Within transition-state theory on r2SCAN+rVV10 (no better than guessing on published processes), the initial uptake of tetrakis(ethylmethylamido)hafnium with no inhibitor on clean Cu(100) compared with amorphous SiO2 with an OH density of 4.1 nm⁻² (precursor pressure of 10 Pa) (remark: this method missed its lab check on sticking probabilities; first steps on ideal surfaces, not a film's selectivity; one patch of a glass that a learned potential made; the slab has a lower form; this approach missed its lab check on selectivity; uptake on Cu(100) may be too high; uptake on SiO2 may be too high) is found to have a log10 of the uptake rate ratio of Cu(100) to SiO2 at 350 °C of 0.0.